First-principles data

compound; method; Al-L bond length in the reactant (L = leaving ligand, bound through Br) [angstrom]; total bond order to the leaving ligand (Wiberg-Mayer analysis); relaxed bond force constant k_relaxed for the bond that dissociates [N/m]; Q_Bader(L), L = leaving ligand, reactant geometry [e]; De to unrelaxed fragments [kJ/mol]
the gas-phase reaction AlBr → Al + Br; PBE0-D3(BJ); 2.313; 1.13; 162; -0.83; 446